Computed values

Q: What does DFT (r2SCAN) give for Ni5AlSb (space group P4/mmm)?
A: The rigidity modulus is 68.1 GPa, the modulus of elasticity is 180 GPa, the Poisson coefficient is 0.32, the D_calc is 8.15 g/cm³, the hydrostatic bulk modulus is 167 GPa and the universal elastic anisotropy index is 1.5.

Task: estimate the DFT (r2SCAN) result for LaCo6Sn6 (space group P6/mmm).
Answer: rigidity modulus 61.9 GPa, modulus of elasticity 156 GPa, Poisson coefficient 0.26, D_calc 8.86 g/cm³, hydrostatic bulk modulus 108 GPa and universal elastic anisotropy index 0.34

Q: What does r²SCAN+rVV10 give for C12H8INO2 (space group Fdd2)?
A: The rigidity modulus is 5.1 GPa, the modulus of elasticity is 13.7 GPa, the Poisson coefficient is 0.35, the D_calc is 2.08 g/cm³, the hydrostatic bulk modulus is 12.9 GPa and the universal elastic anisotropy index is 24.

Task: estimate the DFT (r2SCAN) result for Sc2HfRh3 (space group Cmmm).
Answer: rigidity modulus 25.7 GPa, modulus of elasticity 73.2 GPa, Poisson coefficient 0.42, D_calc 9.48 g/cm³, hydrostatic bulk modulus 151 GPa and universal elastic anisotropy index 9.6

Task: estimate the DFT (r2SCAN) result for Zr4PdN2 (space group Cmcm).
Answer: rigidity modulus 98.4 GPa, modulus of elasticity 251 GPa, Poisson coefficient 0.27, D_calc 7.54 g/cm³, hydrostatic bulk modulus 186 GPa and universal elastic anisotropy index 0.09

Task: estimate the DFT (r2SCAN) result for BaInGa3 (space group I4mm).
Answer: rigidity modulus 26.1 GPa, modulus of elasticity 66.4 GPa, Poisson coefficient 0.27, D_calc 6.26 g/cm³, hydrostatic bulk modulus 48.6 GPa and universal elastic anisotropy index 0.51

Q: What does DFT (r2SCAN) give for SrLaMg2Co (space group P4/mmm)?
A: The rigidity modulus is 23.2 GPa, the modulus of elasticity is 56.9 GPa, the Poisson coefficient is 0.22, the D_calc is 3.92 g/cm³, the hydrostatic bulk modulus is 33.1 GPa and the universal elastic anisotropy index is 0.90.

Q: What does DFT (r2SCAN) give for CsCl-type HfPd?
A: The rigidity modulus is 28.5 GPa, the modulus of elasticity is 80.9 GPa, the Poisson coefficient is 0.42, the D_calc is 13.1 g/cm³, the hydrostatic bulk modulus is 163 GPa and the universal elastic anisotropy index is 1.2.